Compound & System & Theory & Remark & ΔE$_{seg}$ for the lowest-energy segregation site, bulk CoSi$_{2}$ substitutional reference (negative = attractive) [eV] \\
\hline
P substituting for Co at the Σ11 (113)[1-10] symmetric tilt grain boundary in fluorite CoSi2 & one solute atom per 0.94 nm² & r²SCAN & not checked against measurements; the solute relaxes over 1 Å off that site & -0.30 \\
Ti substituting for Co at the coincidence interface of Si-terminated CoSi2(111) with Ta-terminated WC-type TaN(0001) & one solute atom per 0.86 nm², matched at 7:12 surface cells, rotated by 10.9°, TaN strained by -2.2% and -2.2% & r²SCAN & not checked against measurements; an idealized interface, with no sites tried inside the TaN & -0.83 \\